First-principles data

Ni-Au-Cu compound NiAu₆Cu₅ (Immm, No. 71), (001) surface, 17.9 Å film
functional: HSE03
calculated Eg: 0.00 eV

barium yttrium platinum phosphide BaYPt₂P₂ (P-3m1, No. 164)
functional: HSE06
calculated Eg: 0.00 eV